{"compound": "Si4GeSn3", "space_group": "Cmm2, orthorhombic", "method": "vdW-DF-C09", "D(E) averaged from about 0.2 eV below to about 0.2 eV above E_F [states/eV per atom]": 0.033}
{"compound": "CoNiIn2", "space_group": "P4/mmm, tetragonal", "system": "(100)-plane biaxial strain: +1%", "method": "DFT (LDA)", "D(E) averaged from about 0.2 eV below to about 0.2 eV above E_F [states/eV per atom]": 0.639, "average band velocity magnitude at E_F [10⁵ m/s]": 4.096, "electron spin polarization in an energy window around E_F [%]": -0.52, "maximum local spin moment [Bohr magnetons]": 0.392, "E_strain [meV per atom]": 1.044, "average in-plane stress (σ_xx + σ_yy)/2 (tensile > 0) [GPa]": 1.285}
{"compound": "Ta2NbN3", "space_group": "P-6m2, hexagonal", "method": "DFT-PBE", "D(E) averaged from about 0.2 eV below to about 0.2 eV above E_F [states/eV per atom]": 0.053}
{"compound": "CoSi2", "space_group": "I4/mmm", "method": "DFT-PBEsol", "D(E) averaged from about 0.2 eV below to about 0.2 eV above E_F [states/eV per atom]": 0.353, "average band velocity magnitude at E_F [10⁵ m/s]": 5.855, "energy difference ΔE with respect to the fluorite structure [meV per atom]": 359.2}